defect complex of C_O and H near the interface of amorphous SiO₂ on amorphous InGaZnO₄, 6.7 Å into the amorphous InGaZnO4 from interface 2 by HSE06 hybrid DFT (remark: one site in one model; includes a wider rearrangement of the stack; an unsure charge correction; its depth differs with its charge; the passivant doesn't stay bonded at the defect; a nearby site is lower; a lower state of another sort isn't counted; not checked against measurements) => binding energy (positive if bound) relative to interstitial H 6.0 Å into the amorphous InGaZnO₄, Fermi level at the VBM of amorphous InGaZnO₄ -0.23 eV, hydrogen binding energy with respect to interstitial H 6.0 Å into amorphous InGaZnO₄ (positive = bound), Fermi level in the middle of the amorphous InGaZnO₄ band gap -0.23 eV, hydrogen binding energy with respect to interstitial H 6.0 Å into amorphous InGaZnO₄ (positive = bound), Fermi level at the conduction-band minimum of amorphous InGaZnO₄ -0.23 eV